Computed values

Within r2SCAN meta-GGA, monoclinic Hg₆CdSeTe₂S₄ (Cm) is found to have a GH of 13.08 GPa, an aggregate Young's modulus Y (VRH) of 36.01 GPa, a mixing energy relative to CdHg₆SeTe₆ and CdHg₆SeS₆ in the Imm2 structure of 12.33 meV/atom, a Voigt-Reuss-Hill Poisson ratio ν_VRH of 0.377, a speed of sound (longitudinal, polycrystalline) of 3.006 km/s and a transverse acoustic velocity vT in polycrystalline form of 1.338 km/s.

monoclinic ordered Hg₀.₂₅Zn₀.₇₅Se (Cm) was studied in SevenNet-0+D3(BJ) (machine-learned potential), where its GH equals 16.92 GPa, its aggregate Young's modulus Y (VRH) equals 46.30 GPa and its Voigt-Reuss-Hill Poisson ratio ν_VRH equals 0.368.

Pd3AuSn2Sb6 (R-3) was studied in PET-OMAD-S (machine-learned potential), where its GH equals 26.50 GPa, its aggregate Young's modulus Y (VRH) equals 72.16 GPa, its elastic stiffness constant C11 equals 119.0 GPa, its elastic stiffness constant C12 equals 69.56 GPa, its elastic stiffness constant C13 equals 69.31 GPa and its elastic stiffness constant C33 equals 126.9 GPa.

Al5P3As2 (Cm) was studied in PET-OMat-S (machine-learned potential), where its GH equals 43.56 GPa, its aggregate Young's modulus Y (VRH) equals 109.7 GPa, its Voigt-Reuss-Hill Poisson ratio ν_VRH equals 0.259, its estimated Vickers hardness (empirical correlation) equals 6.577 GPa, its speed of sound (longitudinal, polycrystalline) equals 6.835 km/s and its transverse acoustic velocity vT in polycrystalline form equals 3.899 km/s.

Within GGA-PBEsol, monoclinic ordered CaAs₁.₇₅P₀.₂₅ (Cm) is found to have a GH of 26.51 GPa, an aggregate Young's modulus Y (VRH) of 67.70 GPa, a Γ-point frequency of the computational cell's topmost phonon branch of 272.2 1/cm, a mixing energy relative to CaAs₂ and CaP₂ in the P21/m structure of 4.855 meV/atom, a Voigt-Reuss-Hill Poisson ratio ν_VRH of 0.277 and a speed of sound (longitudinal, polycrystalline) of 4.333 km/s.

Within PET-OMat-S (machine-learned potential), tetragonal AgTaZr (P4/nmm) is found to have a GH of 49.11 GPa, an aggregate Young's modulus Y (VRH) of 129.7 GPa, an elastic stiffness constant C11 of 167.8 GPa, an elastic stiffness constant C12 of 95.57 GPa, an elastic stiffness constant C13 of 98.69 GPa and an elastic stiffness constant C33 of 161.0 GPa.

Within PET-OMat-S (machine-learned potential), CrFe5Al4 (P4/mmm) is found to have a GH of 96.17 GPa, an aggregate Young's modulus Y (VRH) of 244.6 GPa, an elastic stiffness constant C11 of 258.5 GPa, an elastic stiffness constant C12 of 144.3 GPa, an elastic stiffness constant C13 of 137.3 GPa and an elastic stiffness constant C33 of 253.6 GPa.

Within PET-OMat-S+D3(BJ) (machine-learned potential), monoclinic ordered Cs₀.₅Rb₀.₅SbS₂ (C2) is found to have a GH of 5.39 GPa, an aggregate Young's modulus Y (VRH) of 14.54 GPa, a Voigt-Reuss-Hill Poisson ratio ν_VRH of 0.348, a speed of sound (longitudinal, polycrystalline) of 2.523 km/s, a transverse acoustic velocity vT in polycrystalline form of 1.218 km/s and a Debye temperature derived from elastic moduli of 126.2 K.

Within MACE-MPA-0 (machine-learned potential), monoclinic Cu₄Ru₅NiIr₂ (Cm) is found to have a GH of 108.0 GPa, an aggregate Young's modulus Y (VRH) of 280.1 GPa, a Γ-point frequency of the computational cell's topmost phonon branch of 217.0 1/cm, a mixing energy relative to IrNi₃Cu₂ and IrRu₃Cu₂ in the P-3m1 structure of 13.96 meV/atom, a Voigt-Reuss-Hill Poisson ratio ν_VRH of 0.297 and a speed of sound (longitudinal, polycrystalline) of 5.470 km/s.

Within SevenNet-l3i5 (machine-learned potential), monoclinic SnAg₅Au₆ (C2/m) is found to have a GH of 10.54 GPa, an aggregate Young's modulus Y (VRH) of 30.63 GPa, a Voigt-Reuss-Hill Poisson ratio ν_VRH of 0.453, a speed of sound (longitudinal, polycrystalline) of 2.993 km/s, a transverse acoustic velocity vT in polycrystalline form of 0.875 km/s and a Debye temperature derived from elastic moduli of 112.3 K.

trigonal CoSrSeO₆ (P312) was studied in MACE-MPA-0 (machine-learned potential), where its GH equals 41.15 GPa, its aggregate Young's modulus Y (VRH) equals 108.0 GPa, its elastic stiffness constant C11 equals 197.0 GPa, its elastic stiffness constant C12 equals 86.72 GPa, its elastic stiffness constant C13 equals 52.60 GPa and its elastic stiffness constant C33 equals 123.6 GPa.

orthorhombic ordered Cs₀.₅Li₀.₅Br (Immm) was studied in PET-OMAD-S (machine-learned potential), where its GH equals 7.61 GPa, its aggregate Young's modulus Y (VRH) equals 19.66 GPa, its Voigt-Reuss-Hill Poisson ratio ν_VRH equals 0.292, its speed of sound (longitudinal, polycrystalline) equals 2.616 km/s, its transverse acoustic velocity vT in polycrystalline form equals 1.419 km/s and its Debye temperature derived from elastic moduli equals 147.1 K.